Pb5Se4Te (R-3m, #166), (0001) biaxial strain, ε = +1% / GFN1-xTB (tight binding) (remark: without LO-TO splitting) / top zone-centre optical mode: 189 1/cm
ilmenite-type sodium niobium oxide (R-3, #148), (0001)-plane biaxial strain: +2%, cell clamped out of plane / r²SCAN (remark: without LO-TO splitting) / top zone-centre optical mode: 775 1/cm